Crystal	Space group	Case	Theory	Result
rhombohedral Lu2BiSbO6	R3	(0001)-plane biaxial strain: +1%	SCAN0	calculated smallest direct gap 5.291 eV
tetragonal CdHg2SeTe2	I-4m2	-	Stillinger-Weber (force field)	C44 20.94 GPa; VRH Poisson's ratio 0.329; polycrystalline P-wave velocity 3.048 km/s; polycrystalline transverse sound velocity 1.538 km/s; Debye temperature ΘD from the average sound velocity 161.9 K